monoclinic Hf0.5Zr0.5O2 of space group P21/c doped with Sc at a 6.25% cation-site fraction and F at a 3.12% anion-site fraction, stress-free, one quasi-random Hf15Zr15Sc2O62F2 cell by r²SCAN+rVV10 -> mass per unit volume 7.736 g/cm³, effective frequency of the polar lattice vibrations 349 cm^-1
HfO2:Be (3.12 cat%) in the monoclinic P21/c phase with compensating V_O on 1.56% of sites, clamped to the polar phase's (111) plane at 0% biaxial strain, in its own lowest orientation, one quasi-random Hf31BeO63 cell by r²SCAN+rVV10 (remark: the monoclinic phase is strongly distorted) -> mass per unit volume 9.773 g/cm³, effective frequency of the polar lattice vibrations 279 cm^-1
B-doped wurtzite Al0.67Sc0.33N with B on 8.33% of cation sites, (0001) film at 0% biaxial strain, one quasi-random Al28Sc16B4N48 cell by r²SCAN+rVV10 -> mass per unit volume 3.378 g/cm³, ω_eff,⊥ of the polar phonons (⊥ c) 605 cm^-1, effective polar phonon frequency along c 420 cm^-1
solid Ga(C11H24NOS)3 (C11H24NOS has SMILES CCN(CC)CC([O-])CSC(C)(C)C), molecular crystal, space group P-1, 2 formula units per primitive cell by rev-vdW-DF2 -> volumetric mass density 1.199 g/cm³
tetragonal (P42/nmc) ZrO2 with Al on 6.25% of the cation sites, Sc on 6.25% of the cation sites and compensating vacancies on 3.12% of the O sites, stress-free, one quasi-random Zr28Al2Sc2O62 cell by r²SCAN+rVV10 (remark: the tetragonal cell is distorted, and is tetragonal only on average) -> mass per unit volume 5.759 g/cm³, effective frequency of the polar lattice vibrations 263 cm^-1
palladium monosilicide [Pnma], Si randomly substituted for Pd, 6.2 per 100 lattice sites, or 12% of the Pd sites by PBEsol (remark: a cell changed shape, which a film might not allow) -> mass per unit volume 7.00 g/cm³, volume change relative to the perfect crystal with the same number of lattice sites (uncertainty at least 0.5 percentage points) 1.8 %
tetragonal P42/nmc phase of HfO2 in which zirconium replaces 50% of the cations and fills consecutive cation planes normal to the polar phase's a axis one at a time, stress-free, Hf16Zr16O64 cell by r²SCAN+rVV10 -> mass per unit volume 8.331 g/cm³, effective frequency of the polar lattice vibrations 167 cm^-1
polar orthorhombic (Pca21) HfO2 with V on 6.25% of the cation sites and N on 3.12% of the anion sites, stress-free, one quasi-random Hf30V2O62N2 cell by r²SCAN+rVV10 -> mass per unit volume 10.187 g/cm³, effective frequency of the polar lattice vibrations 301 cm^-1
Sr-doped polar orthorhombic ZrO2 (Pca2₁) with Sr on 6.25% of cation sites and charge-compensating vacancies on 3.12% of O sites, stress-free, one quasi-random Zr30Sr2O62 cell by r²SCAN+rVV10 -> mass per unit volume 5.885 g/cm³, effective frequency of the polar lattice vibrations 293 cm^-1
HfO2:Mg (3.12 cat%) in the monoclinic P21/c phase with compensating V_O on 1.56% of sites, clamped to the polar phase's (001) plane at +1% biaxial strain, in its own lowest orientation, one quasi-random Hf31MgO63 cell by r²SCAN+rVV10 -> mass per unit volume 9.912 g/cm³, effective frequency of the polar lattice vibrations 336 cm^-1
zirconium mononitride [Fm-3m], C randomly substituted for N, 5.8 per 100 lattice sites, or 12% of the N sites by PBEsol -> mass per unit volume 7.31 g/cm³, volume change relative to the perfect crystal with the same number of lattice sites (uncertainty at least 0.5 percentage points) 1.0 %
wurtzite GaN with Zn on 16.7% of the cation sites and Ge on 16.7% of the cation sites, stress-free, one quasi-random Ga32Zn8Ge8N48 cell by r²SCAN+rVV10 -> mass per unit volume 6.106 g/cm³, ω_eff,⊥ of the polar phonons (⊥ c) 533 cm^-1, effective polar phonon frequency along c 517 cm^-1